| Formula | Space group | Functional | Cell volume per atom [Å³/atom] |
|---|---|---|---|
| Li4SrSb2 | R-3m | HSE06+D3 | 21.1 |
| CuZn14Ga4Al5V8N32 | P1 | r2SCAN | 11.3 |
| Na2Ca(O2)2 | C2/c | r2SCAN | 12.7 |
| Nb7S12F | Cm | r2SCAN+rVV10 | 20.6 |